[r2SCAN with a full core hole] amorphous mixed oxide of indium, gallium and zinc in the atomic proportions 2:3:1, O atom (neighbours Ga at 1.76 Å (which has 3 O), In at 2.06 Å (6 O), Zn at 2.17 Å (5 O); 3.11 Å from the defect) at an O vacancy (charge +2; the missing O was bonded to 2 In and 2 Ga; nearest metals Ga at 2.4 Å, In at 2.5 Å, Ga at 2.6 Å, In at 2.9 Å and In at 3.6 Å), 1 eV broadening, energy scale calibrated to ZnO's measured peak (remark: such values missed their lab check; a learned potential made the glass): X-ray absorption onset E_onset at the O K edge (0.25 Mb criterion) = 530.45 eV, O K-edge XAS intensity-weighted average energy (IWAE, 528–548 eV) = 538.60 eV, location of the 1st of 5 maxima in the O K-edge absorption cross-section = 530.9 eV, O K-edge XAS peak position (peak 2 of 5) = 534.2 eV, O K-edge XANES peak position (peak 3 of 5) = 535.8 eV, position of the 4th of 5 absorption peaks at the O K edge = 537.8 eV
[r2SCAN with half a core hole] amorphous In-Ga-Zn oxide (In:Ga:Zn = 5:1:3), O atom (neighbours Zn at 2.11 Å (which has 5 O), In at 2.11 Å (5 O), Zn at 2.12 Å (5 O), In at 2.21 Å (6 O)), defect-free, quenched sample 5, 1 eV broadening, energy scale calibrated to ZnO's measured peak (remark: such values missed their lab check; a learned potential made the glass): X-ray absorption onset E_onset at the O K edge (0.25 Mb criterion) = 531.07 eV, O K-edge XAS intensity-weighted average energy (IWAE, 528–548 eV) = 538.41 eV, location of the 1st of 3 maxima in the O K-edge absorption cross-section = 534.2 eV, O K-edge XAS peak position (peak 2 of 3) = 537.7 eV, O K-edge XANES peak position (peak 3 of 3) = 546.5 eV
[r2SCAN with a full core hole] amorphous mixed oxide of indium, gallium and zinc in the atomic proportions 3:2:1, O atom (neighbours Ga at 1.80 Å (which has 4 O), In at 2.15 Å (6 O), In at 2.22 Å (6 O); 2.6 Å from the defect) at an O vacancy (charge 0; the missing O was bonded to 1 In, 2 Ga and 1 Zn; nearest metals Ga at 1.8 Å, In at 1.8 Å, Zn at 2.5 Å, Ga at 2.5 Å and Ga at 3.5 Å), 1 eV broadening, energy scale calibrated to ZnO's measured peak (remark: such values missed their lab check; a learned potential made the glass): X-ray absorption onset E_onset at the O K edge (0.25 Mb criterion) = 531.76 eV, O K-edge XAS intensity-weighted average energy (IWAE, 528–548 eV) = 538.39 eV, location of the 1st of 3 maxima in the O K-edge absorption cross-section = 533.8 eV, O K-edge XAS peak position (peak 2 of 3) = 536.6 eV, O K-edge XANES peak position (peak 3 of 3) = 545.0 eV
[LAK with a full core hole on r2SCAN geometries] amorphous In-Zn oxide (In:Zn = 2:1), O atom (neighbours Zn at 2.07 Å (which has 4 O), In at 2.12 Å (4 O), In at 2.17 Å (6 O), In at 2.24 Å (6 O)), defect-free, quenched sample 1, 1 eV broadening, energy scale calibrated to ZnO's measured peak (remark: such values missed their lab check; a learned potential made the glass): X-ray absorption onset E_onset at the O K edge (0.25 Mb criterion) = 531.73 eV, O K-edge XAS intensity-weighted average energy (IWAE, 528–548 eV) = 538.21 eV, location of the 1st of 3 maxima in the O K-edge absorption cross-section = 534.3 eV, O K-edge XAS peak position (peak 2 of 3) = 537.8 eV, O K-edge XANES peak position (peak 3 of 3) = 544.4 eV
[r2SCAN with half a core hole] gallium zinc oxide (amorphous, 1 Ga per 5 Zn), O atom (of those within 4 Å) whose 1s level changes most at an O vacancy (charge +2) (remark: such values missed their lab check; a learned potential made the glass; some sites include a lasting rearrangement of the glass): 29-site average of the O K-shell photoabsorption threshold E_th (0.25 Mb crossing, 1 eV smearing, calibrated to the experimental ZnO peak position) = 531.78 eV, lower end of the range of oxygen K-edge onsets across 29 sites (defined at 0.25 Mb, 1 eV spectral broadening, energy axis calibrated with the measured ZnO peak) = 531.04 eV, maximum O K-edge absorption onset over 29 sites (cross-section threshold 0.25 Mb, 1 eV broadening, calibrated to the measured ZnO peak) = 532.50 eV, O K-edge NEXAFS onset scatter (1σ, N = 29 sites) = 0.39 eV, average O K-edge NEXAFS onset energy (5 sites each bonded to 1 Ga and 2 Zn, 0.25 Mb cross-section criterion, 1 eV broadening, aligned using the experimental ZnO peak) = 531.55 eV, average O K-edge NEXAFS onset energy (12 sites each bonded to 1 Ga and 3 Zn, 0.25 Mb cross-section criterion, 1 eV broadening, aligned using the experimental ZnO peak) = 531.95 eV
[LAK with a full core hole on r2SCAN geometries] amorphous Ga-Zn oxide (Ga:Zn = 1:1), O atom (neighbours Ga at 1.81 Å (which has 4 O), Zn at 1.87 Å (3 O), Zn at 1.93 Å (4 O); 3.08 Å from the defect) at an O vacancy (charge +2; the missing O was bonded to 3 Ga; nearest metals Ga at 1.8 Å, Ga at 2.2 Å, Ga at 2.5 Å, Zn at 2.9 Å and Zn at 3.8 Å), 1 eV broadening, energy scale calibrated to ZnO's measured peak (remark: such values missed their lab check; a learned potential made the glass; includes a lasting rearrangement of the glass): X-ray absorption onset E_onset at the O K edge (0.25 Mb criterion) = 532.21 eV, O K-edge XAS intensity-weighted average energy (IWAE, 528–548 eV) = 538.74 eV, location of the 1st of 5 maxima in the O K-edge absorption cross-section = 533.7 eV, O K-edge XAS peak position (peak 2 of 5) = 535.4 eV, O K-edge XANES peak position (peak 3 of 5) = 539.6 eV, position of the 4th of 5 absorption peaks at the O K edge = 542.9 eV
[r2SCAN with a full core hole] indium gallium oxide (amorphous, 1 In per 5 Ga), O atom (neighbours Ga at 1.93 Å (which has 4 O), Ga at 1.96 Å (4 O), Ga at 2.00 Å (5 O); 1.98 Å from the defect) at an O vacancy (charge +2; the missing O was bonded to 3 Ga; nearest metals Ga at 1.8 Å, Ga at 2.0 Å, Ga at 2.3 Å, Ga at 2.5 Å and Ga at 3.2 Å), 1 eV broadening, energy scale calibrated to ZnO's measured peak (remark: such values missed their lab check; a learned potential made the glass; includes a lasting rearrangement of the glass): X-ray absorption onset E_onset at the O K edge (0.25 Mb criterion) = 532.58 eV, O K-edge XAS intensity-weighted average energy (IWAE, 528–548 eV) = 538.39 eV, location of the 1st of 2 maxima in the O K-edge absorption cross-section = 534.0 eV, O K-edge XAS peak position (peak 2 of 2) = 538.0 eV
[r2SCAN with half a core hole] amorphous In-Ga-Zn oxide (In:Ga:Zn = 3:1:2), O atom (neighbours Zn at 2.02 Å (which has 4 O), In at 2.10 Å (5 O), In at 2.17 Å (5 O), Zn at 2.39 Å (5 O)), defect-free, quenched sample 5, 1 eV broadening, energy scale calibrated to ZnO's measured peak (remark: such values missed their lab check; a learned potential made the glass): X-ray absorption onset E_onset at the O K edge (0.25 Mb criterion) = 530.77 eV, O K-edge XAS intensity-weighted average energy (IWAE, 528–548 eV) = 538.30 eV, location of the 1st of 3 maxima in the O K-edge absorption cross-section = 532.8 eV, O K-edge XAS peak position (peak 2 of 3) = 535.0 eV, O K-edge XANES peak position (peak 3 of 3) = 542.8 eV